Q: What does HSE06 hybrid DFT give for the O interstitial in diamond cubic elemental silicon (remark: shallow levels aren't counted)?
A: The only stable charge is 0 e.

Q: What does HSE06 hybrid DFT give for As on Si's site next to C on Si's site in zinc-blende SiGe in F-43m (an ordered alloy) (remark: As_Si–C_Si(+1) can rearrange into a lower defect; shallow levels aren't counted)?
A: The only stable charge is 1 e.

Task: estimate the HSE06 hybrid DFT result for a substitutional P atom in α-germanium (remark: shallow levels aren't counted).
Answer: only stable charge 1 e

Q: What does HSE06 hybrid DFT give for Al on Zn's site next to Hf on In's site in InGaZnO4 in P2/m (an ordered alloy) (remark: shallow levels aren't counted)?
A: The only stable charge is 2 e.

Q: What does HSE06 hybrid DFT give for a substitutional C impurity at the As site adjacent to a substitutional C impurity at the As site in zincblende gallium monoarsenide in F-43m, no. 216 (remark: shallow levels aren't counted)?
A: The only stable charge is -2 e.